Calculated properties

At the vdW-DF-C09 level, CdZnO2 (space group P4/mmm) (at a pressure of 1 GPa) shows a volume of 12 Å³/atom.